r²SCAN run on titanium occupying ruthenium sites at a Σ7 (321)/[-111] symmetrical tilt boundary in RuAl with the CsCl structure, with 3.0 solute atoms per square nanometre (remark: the solute changed the boundary's structure) finished: nearest-neighbour Ti–Ru spacing (minimum) = 2.36 Å, nearest-neighbour Ti–Al spacing (minimum) = 2.63 Å, Bader partial charge on the Ti solute = 1.23 e, dilation normal to the GB plane relative to the clean GB = 0.11 Å
a mean-field microkinetic model on optB88-vdW//rev-vdW-DF2 (worse than guessing on published processes) run on thermal ALD of NiSi2 on Si-terminated NiSi2(111) using NiCp2 followed by SiH4, doses: 10 Pa for 2 s then 100 Pa for 10 s, with 5 s purges (remark: this model missed its lab check; growth from the precursor alone may be false; the model has no sink for the precursor's carbon, so any that stays limits growth; self-limited growth, off the film's composition, with solid SiC favoured; not yet steady) finished: net GPC (Ni, 400 °C) = 2.6 atoms/nm², net GPC (Si, 400 °C) = 2.8 atoms/nm²